According to r2SCAN+SOC, neutral In(i) in La14InSn [P4/mmm] (32-atom cell) has an electronic density of states near the Fermi level (within about 0.4 eV) of 1.269 states/eV per atom. At the BLYP level, a (001) surface slab of NbRh (about 11 Å thick, with V for the outermost Nb) shows an electronic density of states near the Fermi level (within about 0.2 eV) of 1.032 states/eV per atom, a near-EF spin polarization of -1.29 % and a maximum spin magnetic moment on a single atom of 1.245 μB. At the r2SCAN+rVV10 level, Cs(Ba) (site 2 of 3) in Ba3LaTi4O12 [P4/mmm] (1 in 6) (remark: doubtful: this method may have relaxed the cell to another structure than the given one) shows an electronic density of states near the Fermi level (within about 0.4 eV) of 0.160 states/eV per atom. At the PBEsol level, neutral v(In) (9-fold site) in Y3AgIn5 [P31m] (27-atom cell) shows an electronic density of states near the Fermi level (within about 0.4 eV) of 0.465 states/eV per atom. At the PBEsol level, GdCuGe [P63/mmc] shows a bulk modulus K of 94 GPa. According to HSE06, Rh(Si) in nickel disilicide (NiSi2) [Fm-3m] (1 in 32) (remark: doubtful: it includes the strain energy of another functional's geometry) has a substitution energy of -2.12 eV. According to r2SCAN+rVV10, Rh(Ir) (site 1 of 3) in MgSc6Ir5 [C2/m] (1 in 10) has a substitution energy of 0.24 eV. At the HSE12s level, BaPt3(10-10) surface [R-3m] (3.9 Å film) shows an electronic density of states near the Fermi level (within about 0.2 eV) of 0.511 states/eV per atom. According to PBEsol, Ru2ZnO6(101) surface [P42/mnm] (8.1 Å film) has an electronic density of states near the Fermi level (within about 0.2 eV) of 0.560 states/eV per atom. At the PBEsol level, U2ReAl3 [P63/mmc] shows a mass density of 11.62 g cm⁻³, a nearest-neighbor distance averaged over all atoms of 2.755 Å, a lattice parameter along the a axis of 5.196 Å, a cell length c of 9.083 Å and an average bond length from Re to its 6 closest atoms of 2.718 Å. At the r2SCAN50 level, KH4MnO2Cl3 [P-1] shows a theoretical largest spacing between adjacent energy levels near the Fermi level of 8.471 eV, a theoretical energy gap between occupied and unoccupied states of 8.471 eV and a maximum spin magnetic moment on a single atom of 4.508 μB. According to PBEsol, rhodium aluminide (RhAl) [P213] has a volume of 13.6 A^3/atom. At the r2SCAN+D3(BJ)-ATM level, P(S) in LuSBr [Pmmn] (1 in 8) shows a total magnetization of the cell of 1 μB and a maximum spin magnetic moment on a single atom of 0.538 μB. At the PBEsol level, Pd5Ni7 [Cmmm] shows a mass density of 10.61 g cm⁻³, a nearest-neighbor distance averaged over all atoms of 2.505 Å, a lattice parameter along the a axis of 5.226 Å, a lattice parameter b of 15.75 Å, a cell length c of 3.588 Å and an average bond length from Pd to its 12 closest atoms of 2.626 Å. According to HSE06, MgZn4S4Se [Imm2] has a theoretical energy band gap of 3.08 eV. According to HSE06, WPd3Cu2 [P4/mmm] has an electronic density of states near the Fermi level (within about 0.4 eV) of 0.417 states/eV per atom. At the PBEsol level, a (100) surface slab of gadolinium vanadate (GdVO4) (about 7 Å thick, with S for the outermost O) shows an ionisation energy of 6.29 eV. According to HSE06+D3(BJ), Bi3Sb3Se2Te7 [P3m1] (remark: doubtful: the k-mesh, or the interpolation on it, may be too coarse) has a theoretical largest spacing between adjacent energy levels near the Fermi level of 0.369 eV. According to LDA, Si(Zn) in chalcopyrite zinc tin arsenide [I-42d] (1 in 10) (remark: doubtful: it includes the strain energy of another functional's geometry) has a substitution energy of 1.54 eV. According to HSE06+D3(BJ), neutral v(Se) (site 1 of 3) in InGaSeTe [P3m1] (36-atom cell) has a theoretical largest spacing between adjacent energy levels near the Fermi level of 0.724 eV and a theoretical energy gap between occupied and unoccupied states of 0.724 eV. At the HSE06 level, Be2Zn3Se5 [R3m] shows a lattice parameter along the a axis of 3.875 Å and a cell length c of 47.76 Å. At the HSE06 level, neutral v(Ti) in indium titanate (In2TiO5) [Cmcm] (32-atom cell) shows a theoretical largest spacing between adjacent energy levels near the Fermi level of 2.140 eV, a theoretical energy gap between occupied and unoccupied states of 2.140 eV, a total magnetization of the cell of 2 μB and a maximum spin magnetic moment on a single atom of 0.623 μB. At the PET-OMat-S (machine-learned potential) level, a neutral Bi vacancy (site 4 of 4) in GeBi4S7 [Cm] (36-atom cell, from the pure elements) (remark: doubtful: it includes the strain energy of another functional's geometry) shows an E_form of 1.41 eV. According to HSE06, neutral Al(P) in GaAlPAs [P3m1] (36-atom cell) (remark: doubtful) has a theoretical largest spacing between adjacent energy levels near the Fermi level of 0.690 eV and a total magnetization of the cell of 2 μB. At the PBEsol level, Mg3HgTe2Se2 [Cmm2] shows a volume of 30.1 A^3/atom. At the HSE06 level, W(In) in thortveitite-type indium disilicate (1 in 6) shows a theoretical largest spacing between adjacent energy levels near the Fermi level of 3.389 eV, a theoretical energy gap between occupied and unoccupied states of 1.258 eV and a total magnetization of the cell of 3 μB. At the PBEsol level, CoPt3Cu5 [Fmm2] shows an electronic density of states near the Fermi level (within about 0.4 eV) of 0.811 states/eV per atom, a near-EF spin polarization of -48.93 %, a maximum spin magnetic moment on a single atom of 1.813 μB and an excess enthalpy over a mechanical mixture of I4/mmm Co4Cu5 and I4/mmm Pt4Cu5 of -18.91 meV/atom. At the HSE06 level, neutral v(Ti) (14-fold site) in Ti3InO [Cmcm] (30-atom cell) shows an electronic density of states near the Fermi level (within about 0.4 eV) of 0.478 states/eV per atom. According to PBEsol, RhNi2Te6(10-10) surface [P-31m] (17.5 Å film) has a theoretical energy band gap of 0.00 eV. According to PET-OMAD-S (machine-learned potential), BaPt2Cu3 [P6/mmm] has a bulk modulus K of 108 GPa. At the HSE06 level, neutral v(Al) (site 1 of 4) in Ni2CuAl4 [R3m] (28-atom cell, from the pure elements) (remark: doubtful: it includes the strain energy of another functional's geometry) shows an E_form of 1.73 eV. According to r²SCAN, Sn substituting for P (site 3 of 5) in In4Al4P7As [P2] (1 in 14) (remark: doubtful) has a total magnetization of the cell of 0.332 μB and a maximum spin magnetic moment on a single atom of 0.087 μB.